We ran DD-PBE0 on HSE06 geometries on the fluorine–zinc complex (F_i–Zn_Ga) in GaN (charge -1, spin 1/2, about Cs symmetry, nucleus: Ga with 4 N at 1.89 to 1.96 Å, 1.89 Å from the atom with the most spin) and found that its quadrupole coupling eQVzz/h of ⁶⁹Ga is 18.8 MHz and its net spin on the atom (in its Voronoi cell) is -0.002 electrons.
When substitutional silver on the gallium site in β-Ga2O3 (charge +1, spin 1/2, on the Ga site with 6 O at a mean 2.00 Å, about C1 symmetry, nucleus: Ga with 4 O at 1.83 to 1.85 Å, 1.85 Å from the atom with the most spin) is calculated with DD-PBE0 on HSE06 geometries, the quadrupole coupling eQVzz/h of ⁶⁹Ga is 12.9 MHz and the net spin on the atom (in its Voronoi cell) is 0.001 electrons.